Within DFT-r2SCAN, W replacing Si at the Σ = 9 (221)[1-10] symmetrical tilt grain boundary in C1 (fluorite) CoSi2 (segregant areal density 0.79 nm^-2) (remark: not checked against measurements) is found to have an E_seg (best site, relative to the matching site in bulk CoSi2, negative if bound) of -0.86 eV.